[PBEsol] (101)-oriented alpha-cristobalite SiO₂ with 4.9 Q3 Si-OH surface sites per nm², band of the rock of CH3 bonded to C (mixed with the twist of CH2 bonded to C and Mo; the higher in wavenumber of 2 such; one mode per cell) at the reacting site after the step O-MoCl4* + BEt3 → O-MoEtCl3* + BEt2Cl (earlier: MoCl5 binds at O-H and loses Cl as HCl), computational cell 1.6 nm² in area (remark: not checked against measurements; the product may have lower forms): integrated IR absorption intensity per cell, polarised along the surface normal = 0.0 km/mol
[LAK on r²SCAN geometries] amorphous indium zinc oxide with an atomic In:Zn ratio of 1:1, O atom (bonded to 2 In and 2 Zn; 3.13 Å from the defect) at interstitial H (charge -1; as H on metal; nearest metals Zn at 1.7 Å, In at 1.9 Å, Zn at 2.9 Å, Zn at 3.3 Å and Zn at 3.4 Å) (remark: such values missed their lab check; a learned potential made the glass; usually not the lowest form at this charge; includes a lasting rearrangement of the glass): ¹⁷O quadrupole coupling C_Q (eQV_zz/h) = -2.40 MHz
[transition-state theory on r²SCAN+rVV10 with PBEsol's prefactor] single adatom of Ti at a step of type A (square microfacet) on Rh(111) (remark: this method missed its lab check on barriers; the slab's magnetism may be an artefact): k_terrace per path for hopping (T = 25 °C) = 2.4e+07 s⁻¹, k_terrace per path for hopping (T = 100 °C) = 2.6e+08 s⁻¹, k_terrace per path for hopping (T = 250 °C) = 3.8e+09 s⁻¹, k_terrace per path for hopping (T = 400 °C) = 1.7e+10 s⁻¹
[HSE06 on r²SCAN geometries] amorphous indium zinc oxide with an atomic In:Zn ratio of 1:3, Zn atom (bonded to 4 O; 2.48 Å from the defect) at interstitial H (charge +1; as a hydroxyl; nearest metals Zn at 2.4 Å, In at 2.5 Å, Zn at 2.5 Å, In at 2.6 Å and Zn at 3.0 Å) (remark: such values missed their lab check; a learned potential made the glass): ⁶⁷Zn quadrupolar coupling constant C_Q = 18.3 MHz
[DD-PBE0 on HSE06 geometries] α-Al₂O₃ (space group R3̄c, rhombohedral), Mg–Ga complex (Mg_Al–Ga_Al), charge +1, spin 1, about C1 symmetry, nucleus: O with 3 Al at 1.86 to 2.04 Å, 6.17 Å from the atom with the most spin: ¹⁷O isotropic hyperfine coupling constant = -25.7 MHz, ¹⁷O dipolar hyperfine coupling T (A∥ = a_iso + 2T) = -56.4 MHz, eQV_zz/h at the ¹⁷O nucleus = -12.6 MHz, N↑ − N↓ in the atom's Voronoi cell = 0.715 electrons
[transition-state theory with Eckart tunneling on PW6B95-D3(BJ)//ωB97X-D3(BJ)] gas-phase reaction Sb(N(CH₃)₂)3 + AlH₃ → SbH(N(CH₃)₂)2 + AlH₂(N(CH₃)₂) (remark: not checked against measurements; in ωB97M-V at 300 °C it's limited by collisions, so only an upper bound; overstated, as the saddle lies below the reactants; the pair may be trapped as a complex): log10 of the bimolecular rate constant in cm³/(molecule·s) at 100 °C (high-pressure limit) = -9.4, log10 of the bimolecular rate constant in cm³/(molecule·s) at 200 °C (high-pressure limit) = -9.3, log10 of the bimolecular rate constant in cm³/(molecule·s) at 300 °C (high-pressure limit) = -9.3, log10 of the bimolecular rate constant in cm³/(molecule·s) at 400 °C (high-pressure limit) = -9.2
[RPBE ΔSCF on r²SCAN+rVV10 geometries] Mo(110), with half a layer of O in threefold hollows (2×1), C atom (bonded to H and 2 C; one of 5 alike) of intact adsorbed PhSH, coverage 0.89 per nm² (remark: not checked against measurements): core-level C 1s binding-energy shift (relative to C bonded to H and 2 C in gaseous PhSH, a mean over 5 such atoms, after adding the adsorbate-free surface's work function) = -0.88 eV
[r²SCAN+rVV10] antipolar orthorhombic (Pbca) HfO2 with Gd on 12.5% of the cation sites and compensating vacancies on 3.12% of the O sites, clamped to the polar phase's (001) plane at +2% biaxial strain, in its own lowest orientation, one quasi-random Hf28Gd4O62 cell (remark: not checked against measurements): ΔE relative to the polar Pca2_1 film = -18.7 meV per formula unit
[r²SCAN+rVV10] unsupported (1̄11) nanosheet comprising 6 cationic layers of m-ZrO₂ (P21/c), unpassivated, 44 Å² surface cell containing 2 Dy_Zr and 1 oxygen vacancy, dopants mid-slab (remark: not checked against measurements): Dy solution energy with bixbyite Dy₂O₃ as the Dy source and monoclinic ZrO₂ as the sink = 0.680 eV per Dy, magnitude of the doping-induced change in the vacuum-level step = 0.39 eV
[harmonic transition-state theory on rev-vdW-DF2] reaction Ti(N(CH3)2)3(Cp)* → Ti(CH3NCH2)(N(CH3)2)2(Cp)* + H* on N/Ti-terminated TiN(100) (remark: this method missed its lab check on barriers; the barrier may be too low, as DFT didn't follow the whole path): log10(k1/s⁻¹), forward step, T = 200 °C = 4.8, log10(k1/s⁻¹), forward step, T = 300 °C = 6.1, log10(k1/s⁻¹), forward step, T = 400 °C = 7.0, base-10 logarithm of the per-site reverse rate constant in s⁻¹ at 300 °C and unit coverages = 3.0, log₁₀ of the surface reaction probability per collision from the gas phase at 300 °C = -7.5
[PW6B95-D3(BJ)//ωB97X-D3(BJ)] complex formed between ZrCl₄ and GeH₃ prior to the gas-phase abstraction yielding ZrCl₃ and GeH₃Cl, doublet spin state (remark: not checked against measurements): enthalpy minus the summed enthalpies of the isolated reactants, all at 298 K = -24.9 kJ/mol
[RPBE//rev-vdW-DF2] reaction Ru(acac)2(CO)2* → Ru(CH3C(O)CHC(CH2)O)(acac)(CO)2* + H* on Ru(10-15) precovered with 8.9 H per nm², 1.69 nm² cell, acac: acetylacetonate (remark: any barrier to entering the layer is left out): apparent activation barrier, referenced to the gas-phase reactant = 2.35 eV
[RPBE-D3//r²SCAN+rVV10] SiMe3(NHSiMe3) adsorbed on bare GaAs(110), intact molecule, surface coverage 0.74 nm^-2 (remark: the same calculation in r2SCAN+rVV10 missed its lab check): E_ads (negative for stable adsorption) = -0.65 eV
[HSE06] Si_Al defect near the interface between amorphous Al₂O₃ and the amorphous InGa₃Zn₂O₈ beneath it, 5-coordinated site (all O) in amorphous Al₂O₃, 5.0 Å away from interface 2 (remark: one site in one model): total spin moment in charge state +1 = 0.00 μ_B, nearest-neighbour distance of the Si atom (Si–O), q = +1 = 1.654 angstrom, IAO charge of the Si atom, charge state +1 = 1.78 e
[PBEsol ΔSCF on r²SCAN+rVV10 geometries] hydroxylated h-La₂O₃(0001) with 10.0 OH nm⁻², surface O atom (bonded to H and 2 La, and to Al of the adsorbate; donating an H bond to O; 0.2 Å above the adsorbate-free surface's top heavy atom) beside the adsorbed product of the step O-H* + AlEt3 → O-AlEt2* + C2H6, areal coverage of 0.83 per square nanometer (remark: its lab check passed, but had no case like this; one of several forms of this termination; the surface is metastable, as it has a lower form; the product may have lower forms; a little less sure, as it converged slowly): O 1s BE (vs. E_vac of the adsorbate-free surface, one-point calibration to experiment) = 535.04 eV
[r²SCAN+rVV10] O-deficient Sr-doped monoclinic Hf₀.₅Zr₀.₅O₂ (P21/c), 3.12% of cations replaced by Sr, 1.56% of O sites vacant to balance the dopant and 3.12% more vacant and uncompensated, no applied stress, one SQS realization with cell contents Zr₁₆Hf₁₅SrO₆₁: mass density = 7.781 g/cm3, effective polar phonon wavenumber = 346 cm-1
[r²SCAN+rVV10] WS2 (space group P63/mmc), 2H polytype, in tension along [0001], other stresses relaxed: ε_trans along [21̄1̄0] at ε_axial = +12.5% = -0.1 %
[rev-vdW-DF2] adsorbed Al(CH₃)₃ on the Al-terminated γ-phase TiAl(110) slab with a preadsorbed Cl coverage of 8.8 nm⁻², slab area 1.37 × 10⁻¹⁴ cm² per cell (remark: the surface itself rearranges; the layer rearranges into a lower form than its reference; an adsorbed state may be short-lived; the layer has a lower arrangement that the search missed; the search may have missed a lower arrangement of the layer; may include a further rebuilding of the surface; the layer is metastable): d(C_ads–Al_surf), shortest = 2.10 angstrom, r_max(Al–C), adsorbate-internal bonds = 2.25 angstrom
[RPBE//rev-vdW-DF2] the reaction H2* → 2 H* on Al-terminated RuAl(100) precovered with 7.4 CH3 per nm², 1.07 nm² cell (remark: a stray imaginary mode, so a lower structure may lie near): ETS − EIS, with the adsorbed reactant as initial state = 1.25 eV
[r²SCAN] amorphous In-Zn oxide (In:Zn = 2:1), In atom (bonded to 5 O; 2.82 Å from the defect) at interstitial H (charge -1; as a hydroxyl; nearest metals Zn at 2.4 Å, Zn at 2.5 Å, In at 2.7 Å, In at 2.8 Å and In at 3.0 Å) (remark: such values missed their lab check, which had only other elements; a learned potential made the glass; metals trap two of the electrons, and in HSE06 such forms are almost never as stable as charge +1; includes a lasting rearrangement of the glass; the sign means little, as η is near 1): ¹¹⁵In nuclear quadrupole coupling constant (C_Q) = 176 MHz, quadrupolar asymmetry = 0.94
[RPBE on r²SCAN geometries] Ti₅Si₃ (space group P6₃/mcm, hexagonal), solute Ga atoms, chemical potentials bounded by the elemental phases or spontaneous vacancy formation, competing compounds not considered (remark: the same calculation in r2SCAN missed its lab check; this route is in doubt): equilibrium activation energy for diffusion by the Ti vacancy mechanism, relative to its most stable site (Ti-rich limit) = 7.50 eV, activation energy for Ti-vacancy-mediated diffusion at equilibrium under Si-rich conditions, referenced to the most stable site = 3.48 eV
[harmonic transition-state theory on rev-vdW-DF2] the reaction IrO(EtCp)* → IrO* + (EtCp)* on Ir(111) (remark: this method missed its lab check on barriers; an adsorbate's ring lies on the surface, and has nearly left its metal; a much lower path may exist; DFT didn't follow the whole path): log10(k1/s⁻¹), forward step, T = 200 °C = 1.2, log10(k1/s⁻¹), forward step, T = 300 °C = 3.1, log10(k1/s⁻¹), forward step, T = 400 °C = 4.5
[RPBE on r²SCAN geometries] Ti (space group P6₃/mmc, hexagonal), solute Li atoms (remark: the same calculation in r2SCAN missed its lab check; this route is in doubt): equilibrium interstitial diffusion activation energy Q, measured from its lowest-energy site = 2.02 eV
[RPBE//rev-vdW-DF2] the reaction Co(iPr-amd)2* → Co(CH3CH(CH2)NC(CH3)NCH(CH3)CH3)(iPr-amd)* + H* on Co/Si-terminated CoSi(100) precovered with 3.8 I per nm², 1.56 nm² cell, iPr-amd: N,N'-diisopropylacetamidinate (remark: the barrier may be too high, as the path starts above the reactants' lowest state; the search may have missed a lower arrangement of the layer; the clean surface was searched harder than the layer; may be bound too weakly, as this method favours another spin; it binds differently on the clean surface): change in transition-state energy from the clean surface, with both energies relative to the gas = 1.73 eV
[optB88-vdW on rev-vdW-DF2 geometries] bare tetragonal SrTiO3(001), SrO-ended, ordered monolayer of the alcohol C18H38O (R-OH → RO* + H*, R = octadecyl, H* on a surface anion), Γ = 3.3 molecules nm⁻², 1/cell (remark: this kind of calculation missed its lab check; such changes were mostly too negative): ΔΦ (vacuum level shift, no band bending) = 1.20 eV
[r²SCAN+rVV10] (111)-oriented CdF₂ surface, reaction Cd(Me2amd)* + F* + H(Me2amd)(g) → Cd(Me2amd)2* + HF(g) (Me2amd = N,N'-dimethylacetamidinate) at a top Cd atom (originally bonded to 7 F), periodic surface cell, 1.50 nm² in area (remark: not checked against measurements; a state may be metastable): reaction energy for uptake of the ligand = 0.14 eV
[r²SCAN] rutile SnO₂ (space group P4₂/mnm, tetragonal), substitutional N impurity at the O site (N_O), total spin moment of 0 μB in the +5 charge state and 1 μB in the +4 charge state (remark: it has rearranged away from the named sites; the same atoms are lower as another defect; an unsure charge correction; one charge would lose its carrier to a band; the carrier changes its orbital on the way; such barriers missed their lab check, and real ones can be far lower): ΔEb for hole capture, q = +4 (classical, from potential energy curves along the configuration coordinate) = 0.70 eV
[G0W0@ωB97X-D3(BJ)//ωB97X-D3(BJ)] gaseous Sn(nBu)Cl3, name: butyltrichlorotin: binding energy of occupied level 1 counted down from the HOMO, degenerate levels counted once = 10.9 eV
[ωB97M-V//ωB97X-D3(BJ)] gas-phase dissociation Co(CO)2(NO)(NMe3)⁺ → Co(CO)(NO)(NMe3) + CO⁺ (remark: not checked against measurements; spin-contaminated): 0 K dissociation energy = 8.75 eV
[RPBE//rev-vdW-DF2] reaction Si2Cl6* → SiCl2SiCl3* + Cl* on Si-terminated PtSi(011) (axes b < a < c) precovered with 3.8 PF3 per nm², slab area 1.58 × 10⁻¹⁴ cm² per cell (remark: the layer has a lower arrangement that the search missed; the surface itself rearranges; DFT didn't follow the whole path): apparent activation barrier, referenced to the gas-phase reactant = 3.10 eV
[r²SCAN+rVV10//rev-vdW-DF2] decomposition of SiH₂Cl₂* to SiHCl₂* + H* over silicon-terminated TaSi₂(101̄2) with preadsorbed fluorine (15.7 atoms/nm²), slab area 1.53 × 10⁻¹⁴ cm² per cell (remark: the same calculation in rev-vdW-DF2 missed its lab check on clean surfaces' barriers; the layer has a lower arrangement that the search missed; the surface itself rearranges; counts from the reactant's rearranged layer; the search may have missed a lower arrangement of the layer; may include a further rebuilding of the surface; it binds differently on the clean surface): change in transition-state energy from the clean surface, with both energies relative to the gas = 2.27 eV
[HSE06] a Si dangling bond (backed by two Si and one Ge) near the interface of SiO2 on Si0.75Ge0.25(110) strained to Si, 0.8 Å into the Si0.75Ge0.25 from interface 2, total charge +1, reaction: Si-H + H in a bond of the channel → bare Si + H2 (remark: one path at one site in one model; an end point may not be fully relaxed; more than one step, with one saddle converged; the reactants have a lower arrangement; this method missed its lab check): Ea,fwd = 0.66 eV